a-HfO₂ with OH coverage of 6.7 nm⁻², surface O atom (bonded to H and 3 Hf; 2.5 Å below the adsorbate-free surface's top heavy atom) beside intact adsorbed SiMe2Cl2, coverage = 0.84/nm2; r2SCAN on r2SCAN+rVV10 geometries (remark: one small patch, and a learned potential made the glass; at best metastable, as a reacted form is lower; a bond of the surface opens); Bader charge of O (ground state): -1.37 e; Bader charge of O (with the core hole, counting its charge): -0.88 e